Calculated properties

Compound & Space group & Case & Theory & Lowest optical phonon at the zone centre (negative if imaginary) [cm⁻¹] \\
\hline
PbNiCoCd & F-43m, no. 216 & - & DFT (PBEsol) & 115.3 \\
Mg2Si & Fm-3m, no. 225 & +2% biaxial strain parallel to (111), zero out-of-plane strain & N12 & 247.3 \\
Zr2CaTeO8 & Cmmm, no. 65 & -1.5% biaxial strain parallel to (001) & HSEsol & 77.10 \\
AuPdTi & I4mm, no. 107 & -0.5% biaxial strain parallel to (110) & HSE06 hybrid DFT & 134.6 \\
PdCo2FeN & P4/mmm, no. 123 & +2.25% [110]/[001] shear strain & r2SCAN meta-GGA & 154.6 \\
PbMg2O4 & Fd-3m, no. 227 & - & SevenNet-0 (machine-learned potential) & 88.85 \\
PdAuCa2 & P4/mmm, no. 123 & - & optPBE-vdW & 39.39 \\
ordered In0.4Al0.6N & R3m, no. 160 & +2% biaxial strain parallel to (0001), zero out-of-plane strain & DFT (PBEsol) & 63.30 \\